{"compound": "hydroxylated (-111) face of monoclinic-phase ZrO2 bearing 4.5 bridging OH groups per square nanometer", "system": "C atom (bonded to 3 H and C; one of 6 alike) of intact adsorbed SiH2(NHtBu)2, coverage 0.75 per nm²", "method": "HSE06 ΔSCF on r2SCAN+rVV10 geometries", "remark": "its lab check passed, but had no case like this; a bond of the surface opens", "C 1s core ionization energy (relative to the vacuum level of the surface with no adsorbate, calibrated using one experimental peak) [eV]": 289.35}
{"compound": "gas-phase oxidative addition of H2S to the acetylacetonate complex Rh(C2H4)(acac), yielding RhH(C2H4)(acac)(SH)", "system": "acac: acetylacetonate", "method": "ωB97X-D3(BJ)", "entropy change of the reaction at 298 K and 1 bar [J/(mol K)]": -154.9, "vibrational zero-point term in ΔrH [kJ/mol]": 10.0}
{"compound": "θ-Al2O3", "space_group": "C2/m", "system": "Si on Al's site next to Si on Al's site, charge -2, Cs symmetry, local vibrational mode: the only one, mainly a stretch of O-Si", "method": "DFT (r2SCAN)", "remark": "its lab check passed, but had no case like this; may lie within the host's longitudinal optical band", "Δω_harm (²⁸Si → ³⁰Si, both defect Si atoms) [1/cm]": -5.5, "Δω_harm (¹⁶O → ¹⁸O at an O site 1.63 Å from the defect Si) [1/cm]": -24.9}
{"compound": "adsorbate-free Co (0001) facet", "system": "Si atom (in C5H16NSi2; bonded to N and 2 C, and to Co of the surface) of reacted SiMe3(NHSiMe3) (split into C5H16NSi2 (on Co) and CH3 (on Co)), coverage 0.68 per nm²", "method": "PBEsol ΔSCF on r2SCAN+rVV10 geometries", "remark": "its lab check passed, but had no case like this; other products may be lower", "Si 2p3/2 BE (vs. EF, one-point calibration to experiment) [eV]": 99.93}
{"compound": "amorphous In-Ga-Zn-O (In:Ga:Zn = 2:1:2)", "system": "In atom (bonded to 5 O; 3.41 Å from the defect) at an O vacancy with one H 3.5 Å away (charge -1; as H on metal; the missing O was bonded to 1 In, 1 Ga and 1 Zn; the metals nearest to the vacant site are Zn at 1.7 Å, In at 1.9 Å, In at 2.4 Å, Zn at 3.3 Å and In at 3.4 Å)", "method": "DFT (r2SCAN)", "remark": "not checked against measurements; a learned potential made the glass; it may ionize in a larger cell; metals trap two of the electrons, and in HSE06 such forms are almost never as stable as charge +1; without the cell's charged background, about 0.2 eV higher per unit of positive charge; with the core hole its sign may differ", "In 1s binding energy shift in the initial-state approximation, relative to the In mean in the pristine film [eV]": 0.00, "In 1s binding energy shift in the initial-state approximation, relative to the same atom without the defect [eV]": 0.03}
{"compound": "amorphous-phase HfOF2", "system": "reaction Hf* + 4 F* + 4 HNMe2(g) → Hf vacancy + Hf(NMe2)4(g) + 4 HF(g) at a top Hf atom (originally bonded to 6 F), 1.39 nm² cell", "method": "RPBE//r2SCAN+rVV10", "remark": "r2SCAN+rVV10 missed its lab check on which materials etch; one site of one small amorphous model", "overall reaction energy, normalized per atom removed [eV]": 5.98}
{"compound": "VN", "space_group": "P-6m2", "system": "vacancy-mediated migration of platinum, on N's site, paired with a vacancy of N", "method": "PBEsol on r2SCAN geometries", "remark": "not checked against measurements; may not be converged with the cell's size", "binding energy of the solute–vacancy pair (positive values mean binding) [eV]": 1.21}
{"compound": "otherwise hydrogen-covered silicon (110) face", "system": "band of the scissor of SiH2 bonded to Cl and Ge (one mode per cell) at the reacting site after the step SiH2Cl2(g) → SiH2Cl* + Cl* (at two bonded surface atoms (bare Si and bare Ge)), 1.3 nm² cell", "method": "DFT (PBEsol)", "remark": "not checked against measurements; the product may have lower forms; rough, from few k-points", "absolute IR intensity A per cell (E ∥ surface, both directions summed) [km/mol]": 170}
{"compound": "SiH2Cl2* scission to SiHCl2* + H* on Si-terminated CoSi2 (111) precovered by 4.0 C5H5 (Cp) nm⁻²", "system": "1.49 nm² cell", "method": "optB88-vdW//rev-vdW-DF2", "remark": "the same calculation in rev-vdW-DF2 missed its lab check on clean surfaces' barriers; the layer has a lower arrangement that the search missed; the layer rearranges into a higher form than its reference, and a lower one may exist", "barrier height from the adsorbed reactant to the transition state [eV]": 1.06, "ETS relative to the gas-phase reactant [eV]": 0.48}
{"compound": "PbZr0.5Ti0.5O3(001) thin-film capacitor (polar tetragonal P4mm phase) with O-terminated IrO2(101) electrodes at zero bias (short circuit)", "system": "11 cation planes thick, ending in (Zr,Ti)O2, ordered alloy, rutile IrO2 strained to fit the film, abrupt single-domain model, planes counted from the interface that the polarization points away from", "method": "r2SCAN+rVV10", "remark": "not checked against measurements; the electrode is strained by up to 5.9%; an electrode reconstructed", "layer-resolved density of states at EF for cation layer 7 [per eV per cation]": 2.8e-05, "layer-resolved density of states at EF for cation layer 8 [per eV per cation]": 0.00014, "layer-resolved density of states at EF for cation layer 9 [per eV per cation]": 0.0011, "layer-resolved density of states at EF for cation layer 10 [per eV per cation]": 0.010, "layer-resolved density of states at EF for cation layer 11 [per eV per cation]": 0.044}
{"compound": "In-Zn-O in the amorphous phase (In:Zn at. ratio 1:2)", "system": "O atom (bonded to 3 In and 1 Zn at 1.95 to 2.59 Å), defect-free, quenched sample 4", "method": "LAK on r2SCAN geometries", "remark": "such values missed their lab check; a learned potential made the glass", "¹⁷O quadrupole coupling C_Q (eQV_zz/h) [MHz]": 3.74}
{"compound": "organosilicate glass (SiCOH) with CH2 as a quarter of its bridges (modelled as Si32C16O48H32)", "system": "reaction Si-C + HBr → Si-Br + H-C of one molecule with one Si-C bond, mean over 3 typical bonds", "method": "r2SCAN+rVV10", "remark": "this method missed its lab check on reaction energies; the glass is a bond-switching model", "ΔrE relative to the infinitely separated molecule and glass, negative if exoergic [eV]": 0.27}
{"compound": "Si(CH3)2(CHCH2) adsorbed on Al/Cu-terminated η2-CuAl(001) (axes b < c < a)", "method": "r2SCAN+rVV10//rev-vdW-DF2", "remark": "the same calculation in rev-vdW-DF2 missed its lab check", "formation energy taking CH4(g), SiH4(g) and H2(g) as reference states [eV]": 1.68}
{"compound": "amorphous In-Ga-Zn-O (In:Ga:Zn = 1:4:1)", "system": "Ga atom (bonded to 4 O at 1.81 to 1.88 Å) (the higher in coupling of 2 such), defect-free, quenched sample 4", "method": "LAK on r2SCAN geometries", "remark": "such values missed their lab check; a learned potential made the glass", "⁷¹Ga quadrupole coupling C_Q (eQV_zz/h) [MHz]": 23.3}
{"compound": "reaction MoCp(CO)2(NO)* → Mo(CO)2(NO)* + (Cp)* on Mo(321) precovered with 10.8 NH per nm²", "system": "1.67 nm² cell", "method": "optB88-vdW//rev-vdW-DF2", "remark": "the same calculation in rev-vdW-DF2 missed its lab check on clean surfaces' barriers; the barrier may be far too high, as the path may not begin at the reactant's lowest pose; only an estimate, as no saddle converged", "ETS relative to the gas-phase reactant [eV]": 0.49}
{"compound": "GaSb", "space_group": "F-43m", "system": "primary knock-on gallium atom, bonded to 4 Sb, 144-atom cell at 0 K, kicked along [1 1 0.17], 28° from pointing at a bonded neighbour, on a line that passes 0.5 Å from the Ga atom 4.3 Å ahead, one trajectory after a recoil of 11.9 eV", "method": "r2SCAN molecular dynamics", "time at which the potential energy reaches its maximum [fs]": 199.8, "PKA displacement at the potential energy maximum [angstrom]": 4.29, "Ga–Ga distance of closest approach in the simulation cell [angstrom]": 2.48, "shortest Ga-Sb interatomic distance in the supercell during the trajectory [angstrom]": 1.92, "Sb–Sb distance of closest approach in the simulation cell [angstrom]": 2.63}
{"compound": "O/TiN(111) (1 ML in bulk-continuation N sites, 1/3 of the O present as OH)", "system": "Hf atom (in C12H35HfN4; bonded to 4 N, and to O of the surface) of reacted Hf(NEtMe)4 (turned into C12H35HfN4 (with H3 from the slab, on O)), coverage 0.62 per nm²", "method": "RPBE ΔSCF on r2SCAN+rVV10 geometries", "remark": "not checked against measurements; an idealized termination; other products may be lower; less sure for a transition metal in a compound", "core-level Hf 4f7/2 binding-energy shift (relative to Hf bonded to 4 N in gaseous Hf(NEtMe)4, after adding the adsorbate-free surface's work function) [eV]": 0.33}
{"compound": "bare InP(110)", "system": "reaction MeOH → OMe* + H* (dissociative adsorption), 1.47 nm² cell", "method": "transition-state theory on ωB97M-V//r2SCAN+rVV10", "remark": "r2SCAN+rVV10 missed its lab check on barriers", "lg(r/s⁻¹) per free surface site, gas → TS, 1 Torr, 200 °C": -4.2, "lg(r/s⁻¹) per free surface site, gas → TS, 1 Torr, 300 °C": -3.1, "lg(r/s⁻¹) per free surface site, gas → TS, 1 Torr, 400 °C": -2.3, "log10 of the surface reaction rate constant in s⁻¹, starting from the adsorbed state, at 100 °C": -7.7, "log10 of the surface reaction rate constant in s⁻¹, starting from the adsorbed state, at 200 °C": -3.4, "log10 of the surface reaction rate constant in s⁻¹, starting from the adsorbed state, at 300 °C": -0.6}
{"compound": "Ge4SeS3", "space_group": "P-1", "system": "point defect C_i, an ordered alloy", "method": "hybrid DFT (HSE06)", "remark": "a lower state may be missing; a charge may not be stable; this method missed its lab check", "charge-state transition level (2+/+) referenced to the VBM [eV]": 0.38, "charge-state transition level (2+/+) under the CBM [eV]": 1.26, "charge-state transition level (+/0) referenced to the VBM [eV]": 0.41, "charge-state transition level (+/0) under the CBM [eV]": 1.23}
{"compound": "gas-phase protolysis Si(CH3)3(N(CH3)2) + CH3C(O)OH → Si(CH3)2(N(CH3)2)(OC(CH3)(O)) + CH4", "method": "PW6B95-D3(BJ)//ωB97X-D3(BJ)", "reaction enthalpy ΔHr (298 K) [kJ/mol]": -122.6}
{"compound": "In-Zn-O in the amorphous phase (In:Zn at. ratio 5:1)", "system": "Zn atom (bonded to 4 O; 3.67 Å from the defect) at an O vacancy holding one H (charge -1; as H on metal; the missing O was bonded to 4 In; nearest metals In at 1.7 Å, In at 2.4 Å, In at 2.4 Å, In at 2.8 Å and Zn at 3.4 Å)", "method": "DFT (r2SCAN)", "remark": "such values missed their lab check; a learned potential made the glass; metals trap two of the electrons, and in HSE06 such forms are almost never as stable as charge +1", "⁶⁷Zn quadrupole coupling constant (C_Q) [MHz]": -24.2, "quadrupolar asymmetry": 0.84}
{"compound": "the first transition state in the aqueous cleavage of the Sn-O bond of Sn(OH)3-OSn(OH)3 (a cluster model of SnO2) by HF", "system": "6 further explicit waters, etchant at 1 mol/L, a path on which the metal first binds the new group; at this point: Sn-F forms and 2 H transfers", "method": "ωB97M-V/SMD//B3LYP-D4", "Sn-O WBO (bond to leaving group)": 0.42, "intrinsic atomic orbital partial charge on the central tin atom [e]": 1.97, "IAO atomic charge on the departing O atom [e]": -0.86, "WBI of the forming Sn–F bond": 0.04}
{"compound": "added Ca atom in a-SiCN:H (H content 21 at.%)", "system": "charge 0, mean over cells' lowest sites", "method": "HSE06 on r2SCAN geometries", "remark": "not checked against measurements; the glass is a bond-switching model; the guest binds to a flaw of the glass in some cells; the glass settled further in some cells", "solution energy (atomic Ca reference) [eV]": -5.08}
{"compound": "ZnO", "system": "Ag_Zn-In_Zn, in its lowest form at each charge", "method": "hybrid DFT (HSE06)", "remark": "not checked against measurements", "ΔV_rel (q = +1, EF = EV) [Å^3]": 14.7, "relaxation volume of the defect with charge +1, electron chemical potential at the CBM [Å^3]": 17.3, "rate of change of the formation energy with equibiaxial tensile strain in (001), charge +1, Fermi level at the top of the valence band [meV/%]": -210, "strain derivative of the defect formation energy for uniaxial stress along [100] (tensile strain positive), charge state +1, EF at the VBM, minimum over defect orientations [meV/%]": -92, "max ∂E_form/∂ε for [100] uniaxial stress, tension positive, maximum taken over orientations, charge state q = +1, εF = VBM [meV/%]": -40}
{"compound": "amorphous In-Ga-Zn-O (In:Ga:Zn = 2:3:1)", "system": "12 Zn atoms, defect-free, quenched sample 6", "method": "r2SCAN with semicore states", "remark": "such values missed their lab check; a learned potential made the glass", "⁶⁷Zn C_Q magnitude averaged over all sites [MHz]": 23.8, "magnitude of the ⁶⁷Zn quadrupole coupling constant C_Q averaged over the 9 atoms with 4 O nearest neighbors [MHz]": 21.8}
{"compound": "W", "space_group": "Pm-3n", "system": "A15 structure, in tension along [100], other stresses relaxed", "method": "DFT (r2SCAN)", "remark": "past the first instability in r2SCAN", "elastic strain energy per atom under a tensile strain of 30% [meV per atom]": 1064.6, "elastic strain energy per atom under a tensile strain of 32.5% [meV per atom]": 1175.3, "elastic strain energy per atom under a tensile strain of 35% [meV per atom]": 1285.0, "elastic strain energy per atom under a tensile strain of 37.5% [meV per atom]": 1393.4, "elastic strain energy per atom under a tensile strain of 40% [meV per atom]": 1500.0}
{"compound": "ZrB2", "space_group": "P6/mmm", "system": "Mn on Zr's site, rich limits set by the pure elements or spontaneous vacancies, ignoring other compounds", "method": "RPBE on r2SCAN geometries", "remark": "not checked against measurements; may not be converged with the cell's size", "Mn impurity formation energy in the Zr-rich limit, referenced to bulk Mn [eV]": 3.17, "Mn impurity formation energy in the B-rich limit, referenced to bulk Mn [eV]": 0.19}
{"compound": "Al,Gd-codoped polar orthorhombic (Pca2_1) Hf0.5Zr0.5O2 with Al on 3.12% and Gd on 3.12% of the cation sites and compensating vacancies on 1.56% of the O sites", "system": "stress-free, one quasi-random Hf15Zr15AlGdO63 cell", "method": "r2SCAN+rVV10", "volume per cation site [Å^3]": 33.75, "mean polar displacement of the anions from their fluorite sites [angstrom]": 0.253}
{"compound": "O vacancy near the interface of SiO2 on Si3N4 (model 2)", "system": "5.4 Å into the amorphous SiO2 from interface 1, at a site bonded to 2 Si", "method": "HISS", "remark": "one site in one model; the carrier is trapped on other atoms nearby; its rebonding leaves an atom further out short of a bond; the same calculation in HSE06 missed its lab check", "U_eff (q = +1) [eV]": -0.88}
{"compound": "amorphous In2O3", "system": "In atom (bonded to 6 O; 3.71 Å from the defect) at an O vacancy (charge +2; the missing O was bonded to 4 In; nearest metals In at 2.2 Å, In at 2.6 Å, In at 2.7 Å, In at 2.8 Å and In at 3.6 Å)", "method": "DFT (r2SCAN)", "remark": "not checked against measurements; a learned potential made the glass; includes a lasting rearrangement of the glass; without the cell's charged background, about 0.2 eV higher per unit of positive charge; with the core hole its sign may differ", "In 1s binding energy shift in the initial-state approximation, relative to the In mean in the pristine film [eV]": 0.05, "In 1s binding energy shift in the initial-state approximation, relative to the same atom without the defect [eV]": 0.20}
{"compound": "hydrogen transfer from adsorbed Ta(CH3O)5(NH3) to the N-terminated ε-TaN(10-11) surface to form adsorbed Ta(CH3O)5(NH2)", "method": "rev-vdW-DF2", "remark": "this method missed its lab check; the barrier may be too low, as DFT didn't follow the whole path", "barrier height from the adsorbed reactant to the transition state [eV]": 1.15}
{"compound": "single Au adatom on the Mg(0001) surface", "method": "transition-state theory on RPBE with r2SCAN+rVV10's prefactor", "remark": "the same calculation in r2SCAN+rVV10 missed its lab check on barriers; only a scale, as the barrier is under 3 kT", "site-to-site jump frequency per path along the easiest direction at 25 °C [s⁻¹]": 2.2e+11, "site-to-site jump frequency per path along the easiest direction at 100 °C [s⁻¹]": 3.2e+11, "site-to-site jump frequency per path along the easiest direction at 250 °C [s⁻¹]": 4.9e+11, "site-to-site jump frequency per path along the easiest direction at 400 °C [s⁻¹]": 6.3e+11}